According to rev-vdW-DF2//r2SCAN+rVV10, the reaction C3H7* → H* + C3H6(g) (β-hydride elimination; the group's β H atom goes to the Si atom that bore the alkyl) at the two atoms of one dimer (Si-C3H7 and Si-H) on otherwise unpassivated Si(001)-(2×1) (slab model with a 2.36 nm² lateral cell) (remark: not checked against measurements) has a reaction energy to the separated products of 1.53 eV.

At the rev-vdW-DF2 level, CCCHCHCC* dissociation into CCHCHCC* and C* on Mo(111) (remark: not checked against measurements) shows a surface reaction energy ΔE, each adsorbate in its own cell of 0.62 eV.